Calculated properties

compound  symmetry  method  result
SnY4N3  P63/mmc  r2SCAN  mean Bader basin volume (Y) 14.3 Å³; mean Bader basin volume (Sn) 34.5 Å³; mean Bader basin volume (N) 16.5 Å³
Bi4Au3O12  Im-3  r2SCAN  mean Bader basin volume (Bi) 16.2 Å³; mean Bader basin volume (Au) 16.5 Å³; mean Bader basin volume (O) 13.7 Å³
Ga2Y6O  P21/c  r2SCAN  mean Bader basin volume (Y) 22.2 Å³; mean Bader basin volume (Ga) 38.2 Å³; mean Bader basin volume (O) 14.5 Å³
Cs3SeO4F  I4/mcm  r2SCAN  mean Bader basin volume (Cs) 34.6 Å³; mean Bader basin volume (Se) 8.3 Å³; mean Bader basin volume (O) 18.1 Å³; mean Bader basin volume (F) 17.4 Å³
Ba6Si2I3Br  C2/m  r2SCAN+rVV10  mean Bader basin volume (Ba) 31.9 Å³; mean Bader basin volume (Si) 52.2 Å³; mean Bader basin volume (I) 55.7 Å³; mean Bader basin volume (Br) 42.5 Å³
K6BrCl5  C2/m  r2SCAN+rVV10  mean Bader basin volume (K) 21.4 Å³; mean Bader basin volume (Br) 45.7 Å³; mean Bader basin volume (Cl) 39.7 Å³
RuAlSrO6  P312  r2SCAN  mean Bader basin volume (Sr) 17.6 Å³; mean Bader basin volume (Al) 3.1 Å³; mean Bader basin volume (Ru) 8.9 Å³; mean Bader basin volume (O) 14.5 Å³
Al4Pt2V  R-3m  r2SCAN  mean Bader basin volume (V) 11.7 Å³; mean Bader basin volume (Pt) 34.8 Å³; mean Bader basin volume (Al) 6.7 Å³
AgSF  P-1  r2SCAN  mean Bader basin volume (Ag) 17.7 Å³; mean Bader basin volume (S) 19.0 Å³; mean Bader basin volume (F) 14.3 Å³
PuRb2I6  P-1  r2SCAN+rVV10  mean Bader basin volume (Rb) 31.7 Å³; mean Bader basin volume (Pu) 20.7 Å³; mean Bader basin volume (I) 51.6 Å³
PdMnAgO4  Imma  r2SCAN+U  mean Bader basin volume (Ag) 18.7 Å³; mean Bader basin volume (Mn) 8.5 Å³; mean Bader basin volume (Pd) 11.6 Å³; mean Bader basin volume (O) 11.5 Å³
Zn20Ir2U  Fd-3m  r2SCAN  mean Bader basin volume (U) 21.4 Å³; mean Bader basin volume (Ir) 19.8 Å³; mean Bader basin volume (Zn) 14.5 Å³
Au(H5O2)(NO3)4·H2O  C2/c  r2SCAN+rVV10  mean Bader basin volume (Au) 16.3 Å³; mean Bader basin volume (N) 5.4 Å³; mean Bader basin volume (H) 1.6 Å³; mean Bader basin volume (O) 14.6 Å³
Pd2SnAs  P21/c  r2SCAN  mean Bader basin volume (Pd) 17.9 Å³; mean Bader basin volume (Sn) 19.7 Å³; mean Bader basin volume (As) 18.1 Å³
CrBiCaO5  P21/c  r2SCAN+U  mean Bader basin volume (Ca) 12.4 Å³; mean Bader basin volume (Bi) 21.3 Å³; mean Bader basin volume (Cr) 7.8 Å³; mean Bader basin volume (O) 17.1 Å³
C7H5BrO2  P21/c  r2SCAN+rVV10  mean Bader basin volume (C) 10.0 Å³; mean Bader basin volume (H) 5.3 Å³; mean Bader basin volume (O) 16.5 Å³; mean Bader basin volume (Br) 37.2 Å³